We ran revPBE on the (001) surface of Au (t_film = 10.2 Å) and found that its electronic density of states near the Fermi level (within about 0.2 eV) is 0.260 states/eV per atom.
We ran DFT (PBEsol) on HfZrN2 (space group P-6m2) and found that its electronic density of states near the Fermi level (within about 0.2 eV) is 0.260 states/eV per atom, its Hill-averaged shear modulus G_H is 165.0 GPa, its E_VRH is 412.6 GPa, its elastic tensor component C11 is 529.5 GPa, its elastic tensor component C12 is 153.3 GPa and its elastic tensor component C13 is 136.7 GPa.
When the (11-20) surface of TaTiC2 (space group R-3m) (t_film = 9.4 Å) is calculated with DFT (PBE), the electronic density of states near the Fermi level (within about 0.2 eV) is 0.388 states/eV per atom.
We ran DFT (PBE) on the (101) surface of theta-CuAl2 (space group I4/mcm) (t_film = 5.7 Å) and found that its electronic density of states near the Fermi level (within about 0.2 eV) is 0.330 states/eV per atom.
We ran BLYP on the (110) surface of CoWHf (space group Fmmm) (t_film = 4.3 Å) and found that its electronic density of states near the Fermi level (within about 0.2 eV) is 1.315 states/eV per atom.
When the (010) surface of WCoP (space group Pnma) (t_film = 7.5 Å) is calculated with DFT (r2SCAN), the electronic density of states near the Fermi level (within about 0.2 eV) is 0.859 states/eV per atom.
When VSe2 (space group P-3m1) is calculated with r2SCAN+D3(BJ), the electronic density of states near the Fermi level (within about 0.2 eV) is 0.776 states/eV per atom and the mean carrier speed at the Fermi energy is 3.004 10⁵ m/s.
When a (110) film of Rh (about 13 Å thick, with Ni for the outermost Rh) is calculated with DFT (PBEsol), the electronic density of states near the Fermi level (within about 0.2 eV) is 1.549 states/eV per atom, the spin polarization ratio near the Fermi energy is -14.39 % and the maximum site-projected spin moment is 0.477 μB.
We ran DFT-LDA on the (110) surface of HfTiGe2Si2 (space group F222) (8.6 Å film) and found that its electronic density of states near the Fermi level (within about 0.2 eV) is 0.623 states/eV per atom.
We ran DFT (PBEsol) on the (110) surface of L10 PtFe (space group P4/mmm) (t_film = 5.7 Å) and found that its electronic density of states near the Fermi level (within about 0.2 eV) is 0.995 states/eV per atom, its spin polarization ratio near the Fermi energy is -50.95 % and its maximum site-projected spin moment is 3.178 μB.
When the (110) surface of PbAgLi2 (space group F-43m) (t_film = 7.0 Å) is calculated with DFT (PBEsol), the electronic density of states near the Fermi level (within about 0.2 eV) is 0.438 states/eV per atom.
When the (100) surface of MoCoGe2 (space group P21) (t_film = 14.5 Å) is calculated with DFT (PBE), the electronic density of states near the Fermi level (within about 0.2 eV) is 0.524 states/eV per atom.
When Zr2N (space group P42/mnm) is calculated with rev-vdW-DF2, the electronic density of states near the Fermi level (within about 0.2 eV) is 0.541 states/eV per atom.
When the (11-20) surface of millerite (NiS) (t_film = 4.7 Å) is calculated with optB86b-vdW, the electronic density of states near the Fermi level (within about 0.2 eV) is 0.740 states/eV per atom.
We ran DFT (PBEsol) on the (101) surface of Mn2BaP2 (space group I4/mmm) (t_film = 7.2 Å) and found that its electronic density of states near the Fermi level (within about 0.2 eV) is 0.793 states/eV per atom, its spin polarization ratio near the Fermi energy is -53.22 % and its maximum site-projected spin moment is 2.765 μB.
When SnNi2Sc2 (space group P4/mbm) is calculated with PW91, the electronic density of states near the Fermi level (within about 0.2 eV) is 0.701 states/eV per atom.
We ran optB86b-vdW on a (001)-oriented slab of NiSi (thickness ≈ 11 Å) and found that its electronic density of states near the Fermi level (within about 0.2 eV) is 0.378 states/eV per atom.
When S-Al2CuMg is calculated with PBE+D4, the electronic density of states near the Fermi level (within about 0.2 eV) is 0.273 states/eV per atom.
When a (0001) film of VSi2 (about 8 Å thick) is calculated with DFT-LDA, the electronic density of states near the Fermi level (within about 0.2 eV) is 0.905 states/eV per atom, the spin polarization ratio near the Fermi energy is -0.94 % and the maximum site-projected spin moment is 0.396 μB.
We ran vdW-DF-cx on a 2D form of TaNI (space group P3m1) (2-layer) and found that its electronic density of states near the Fermi level (within about 0.2 eV) is 0.567 states/eV per atom.
When Fe2BaPAs (space group I4mm) is calculated with RPBE, the electronic density of states near the Fermi level (within about 0.2 eV) is 0.589 states/eV per atom.
When a (111)-oriented slab of ZnLi (thickness ≈ 14 Å) is calculated with DFT (PBE), the electronic density of states near the Fermi level (within about 0.2 eV) is 0.339 states/eV per atom.
When the (111) surface of Sn2Ir (space group Fm-3m) (t_film = 7.3 Å) is calculated with DFT (PBEsol), the electronic density of states near the Fermi level (within about 0.2 eV) is 0.529 states/eV per atom.
When the (100) surface of Pb2Ru (space group P42/mnm) (t_film = 6.7 Å) is calculated with PW91, the electronic density of states near the Fermi level (within about 0.2 eV) is 0.570 states/eV per atom.
When the (110) surface of TaHfC2 (space group P4/mmm) (t_film = 6.8 Å) is calculated with DFT-LDA, the electronic density of states near the Fermi level (within about 0.2 eV) is 0.275 states/eV per atom.
When a (001) film of Cu2Sb (about 12 Å thick) is calculated with DFT (PBE), the electronic density of states near the Fermi level (within about 0.2 eV) is 0.399 states/eV per atom.
When Ca2N (space group R-3m) is calculated with DFT-LDA, the electronic density of states near the Fermi level (within about 0.2 eV) is 0.300 states/eV per atom and the mean carrier speed at the Fermi energy is 4.587 10⁵ m/s.
When the (10-10) surface of Sn2ZnNi (space group P-3m1) (t_film = 11.0 Å) is calculated with DFT-LDA, the electronic density of states near the Fermi level (within about 0.2 eV) is 0.428 states/eV per atom.
We ran DFT (PBE) on AlAgCo (space group I4mm) (remark: doubtful) and found that its electronic density of states near the Fermi level (within about 0.2 eV) is 0.486 states/eV per atom.
We ran DFT-LDA on Mo2P2O (space group R-3m) and found that its electronic density of states near the Fermi level (within about 0.2 eV) is 0.564 states/eV per atom.
We ran DFT (PBE) on a (110)-oriented slab of ordered Ta0.5Nb0.5Tc (thickness ≈ 9 Å) and found that its electronic density of states near the Fermi level (within about 0.2 eV) is 0.818 states/eV per atom.
We ran PW91 on the (001) surface of TiN (t_film = 14.9 Å) and found that its electronic density of states near the Fermi level (within about 0.2 eV) is 0.476 states/eV per atom.